Calculated properties

As2Se3 (arsenic(III) selenide) (C2/m, No. 12), temperature: 300 K | r2SCAN+rVV10 | lattice thermal conductivity: 1.3 W/(m K) | isotopically pure lattice thermal conductivity: 1.3 W/(m K) | lattice thermal conductivity in 100 nm grains: 1.1 W/(m K) | lattice thermal diffusivity: 0.81 mm²/s | isochoric heat capacity: 1.65 MJ/(m³ K) | heat capacity weighted anharmonic linewidth percent of frequency: 4.9 [experiment: As2Se3 (phase not stated): thermal conductivity = 1.4 W/(m K) (298 K)]
Ge3Si13 (P1), holes | HSE06 + spin-orbit coupling | Seebeck coefficient at 300 K (doping 1e+18 per cm³): 480 μV/K | Seebeck coefficient at 300 K (doping 1e+19 per cm³): 288 μV/K | Seebeck coefficient at 300 K (doping 1e+20 per cm³): 121 μV/K | Seebeck coefficient at 300 K (doping 1e+21 per cm³): 30 μV/K
MgMn5Se6 (C2/m, No. 12), temperature: 300 K | r2SCAN | lattice thermal conductivity within one 100 nm grain (a): 2.3 W/(m K) | lattice thermal conductivity within one 100 nm grain (b): 2.1 W/(m K) | lattice thermal conductivity within one 100 nm grain (c): 2.3 W/(m K)
CoCrS3 (P21/m, No. 11), temperature: 600 K | r2SCAN | lattice thermal conductivity (a): 4.5 W/(m K) | lattice thermal conductivity (b): 8.8 W/(m K) | lattice thermal conductivity (c): 3.2 W/(m K)
Pr3WO6(BO3) (P63, No. 173) | r2SCAN | powder d: 0.61 pm/V | largest d with pump and harmonic polarised alike: 1.44 pm/V | Miller ratio: 0.019 pm/V
jacobsite (Mn ferrite), temperature: 300 K | r2SCAN+U | frequency below which heat is carried in 100 nm grains (50%): 95 cm-1 | frequency below which heat is carried in 100 nm grains (90%): 248 cm-1
monoclinic Cu2SiS3 (Cc) | r2SCAN | strongest Raman line: 500 cm-1 | strongest Raman line percent of area: 34 | strongest Raman line efficiency: 5000 ×10⁻⁹ per cm per sr | total Raman efficiency: 15000 ×10⁻⁹ per cm per sr | mean electronic permittivity: 8.04
Bi2SeS2 (Immm) | r2SCAN+rVV10 | volume: 29.5 Å³ per atom